Calculated properties

C on Te's site in rhombohedral Bi2Te3 (R-3m) (on the 6c site with 3 Bi + 2 Te neighbours at a mean 3.36 Å) was studied in DD-RSH-CAM (remark: this charge state isn't settled), where its nearest-neighbor C-Bi distance (charge state -2) equals 2.26 Å and its displacement of C from the lattice site in charge state -2 equals 0.70 Å.